{"formula": "rhombohedral AlBN2", "sg": "R3m", "case": "on the lattice of GaBN2", "xc": "r²SCAN", "calculated smallest direct gap [eV]": 4.556}
{"formula": "RbBeAs", "sg": "P63/mmc", "xc": "r2SCAN+D4", "calculated smallest direct gap [eV]": 1.171}
{"formula": "tetragonal PbGe4SiN8", "sg": "I-4", "case": "+1.6% uniaxial strain along [001], other dimensions held", "xc": "HSE06", "calculated smallest direct gap [eV]": 2.644, "energy relative to the unstrained cell [meV/atom]": 2.395, "uniaxial stress, positive in tension [GPa]": 4.399}
{"formula": "triclinic C14H16N2O6", "sg": "P-1", "case": "at 2 GPa", "xc": "DD-r2SCANH", "calculated smallest direct gap [eV]": 3.290}
{"formula": "monoclinic Ge2S3Se", "sg": "Pm", "xc": "LDA", "remark": "doubtful: the gap is so narrow that the bands may be crossed or inverted", "calculated smallest direct gap [eV]": 0.255}
{"formula": "monoclinic barium gold bismuth selenide (BaAuBiSe3)", "sg": "P21/m", "xc": "r2SCAN50", "calculated smallest direct gap [eV]": 3.603}
{"formula": "orthorhombic Li2HgSiS2Se2", "sg": "Fmm2", "xc": "revTPSS", "calculated smallest direct gap [eV]": 1.713}
{"formula": "monoclinic thallium sodium zinc oxide (TlNaZn3O4)", "sg": "Cm", "xc": "HSE06", "calculated smallest direct gap [eV]": 3.212}